DFT results

| formula | space group | theory | result |
|---|---|---|---|
| CaBe2N2 | I4/mcm, no. 140 | r2SCANh | theoretical energy band gap 3.62 eV |
| CuCrO(PO4) | C2/c, no. 15 | r2SCAN | current spin polarization P (maximized over direction) 0.0 %; largest altermagnetic band splitting 0.00 eV; average altermagnetic spin splitting 0.000 eV; stabilization energy of the best altermagnetic state over the best non-altermagnetic state -4.5 meV per magnetic atom |